Computed values

Task: estimate the transition-state theory on rev-vdW-DF2//r2SCAN+rVV10 result for WF6 adsorbed on a full inhibitor layer of acetic acid (bound by AcOH → C2H3O2* + ½ H2; 7.4 per nm²) on clean tungsten (110) surface (in-plane cell area 1.48 nm², pressure of the gas 10 Pa) (remark: not checked against measurements; the adsorbed precursor is ionized, so this holds only at about one per cell; with estimated vibrations).
Answer: log10(equilibrium coverage) of the molecularly adsorbed species at 400 °C, as a fraction of sites and with reactions neglected -5.9

Q: What does transition-state theory on ωB97M-V//r2SCAN+rVV10 give for TiBr4 adsorbed on a full inhibitor layer of (dimethylamino)trimethylsilane (bound by SiMe3(NMe2) + H* → SiC3H9* + C2H7N; 2.8 per nm²) on a-SiO2 slab with 4.1 surface OH per nm² (in-plane cell area 1.45 nm², pressure of the gas 10 Pa) (remark: not checked against measurements; one patch of a glass that a learned potential made; the slab has a lower form; with estimated vibrations)?
A: The log10(equilibrium coverage) of the molecularly adsorbed species at 400 °C, as a fraction of sites and with reactions neglected is -9.6.

Q: What does transition-state theory on r2SCAN+rVV10 give for tetrakis(dimethylamido)hafnium adsorbed on a full inhibitor layer of aniline (bound by aniline → C6H6N* + ½ H2; 3.9 per nm²), less one molecule per cell, on bare Cu(100) (1.01 nm² cell, gas at 10 Pa) (remark: not checked against measurements; with estimated vibrations)?
A: The log10(equilibrium coverage) of the molecularly adsorbed species at 250 °C, as a fraction of sites and with reactions neglected is -5.7.